DFT results

monoclinic HfO2 in P21/c, Nb on Hf's site next to interstitial O
functional: HSE06
remark: shallow levels aren't counted
highest stable charge: 3 e

Ga2Te3 in Cc
functional: r2SCAN+rVV10
rms displacement at 298 K (Ga, a): 0.117 Å
rms displacement at 298 K (Ga, b): 0.119 Å
rms displacement at 298 K (Ga, c): 0.115 Å
rms displacement at 298 K (Te, a): 0.114 Å
rms displacement at 298 K (Te, b): 0.116 Å
rms displacement at 298 K (Te, c): 0.121 Å